- Ag₆P₂O₆SeS [R3, #146]: DFT-HSE06 calculated smallest direct gap 2.105 eV
- H2HgNCl [Pmma], +0.5% uniaxial strain along [010]: evGW@r²SCAN calculated smallest direct gap 5.620 eV